crystal, space group, case, theory, remark, result
2H-aluminium nitride, -, "B replacing Al complexed with Be replacing Al, lowest-energy structure taken separately for each charge", r2SCAN, not checked against measurements, "V_rel (q = -1, EF = VBM) -13.7 Å³; relaxation volume for q = -1, EF at the CBM -20.5 Å³; dE_f/dε_∥ ((001) biaxial strain, tension positive, charge state -1, EF = E_VBM) 166 meV/%; strain derivative of the defect formation energy for uniaxial stress along [100] (tensile strain positive), charge state -1, EF at the VBM, minimum over defect orientations 51 meV/%; max ∂E_form/∂ε for [100] uniaxial stress, tension positive, maximum taken over orientations, charge state q = -1, εF = VBM 69 meV/%"
monoclinic ZrO2, P21/c, "Ga on Zr's site next to Nb on Zr's site, in its lowest form at each charge", HSE06, not checked against measurements, "V_rel (q = -1, EF = VBM) -4.4 Å³; relaxation volume for q = -1, EF at the CBM -3.8 Å³"
theta-aluminum(III) oxide, -, "Cl interstitial defect, in the lowest-lying minimum on its diffusion path", r2SCAN, a rival form or path lies close; not checked against measurements, "V_rel (q = +1, EF = VBM) 17.1 Å³; relaxation volume for q = +1, EF at the CBM 24.3 Å³"
wurtzite GaN, P63mc, "B on Ga's site next to In on Ga's site, in its lowest form at each charge", DD-r²SCAN, not checked against measurements, "V_rel (q = +1, EF = VBM) 1.1 Å³; relaxation volume for q = +1, EF at the CBM 7.1 Å³; dE_f/dε_∥ ((001) biaxial strain, tension positive, charge state +1, EF = E_VBM) 66 meV/%; strain derivative of the defect formation energy for uniaxial stress along [100] (tensile strain positive), charge state +1, EF at the VBM, minimum over defect orientations 6 meV/%; max ∂E_form/∂ε for [100] uniaxial stress, tension positive, maximum taken over orientations, charge state q = +1, εF = VBM 31 meV/%"